Calculated properties

C1 Hf4 N2 in #1, P1 ordering, 75% unlike pairs | hybrid DFT (HSE06) | density of states within about 0.4 eV of the Fermi level: 0.233 states/eV per atom
Mg2 O7 Ru2 in #227 | DFT-LDA | density of states within about 0.4 eV of the Fermi level: 0.667 states/eV per atom
Al1 Ga1 Mo4 W2 in #1 | hybrid DFT (HSE06) | density of states within about 0.4 eV of the Fermi level: 0.359 states/eV per atom
B4 Lu2 Rh5 in #69 | DFT (PBEsol) | density of states within about 0.4 eV of the Fermi level: 0.311 states/eV per atom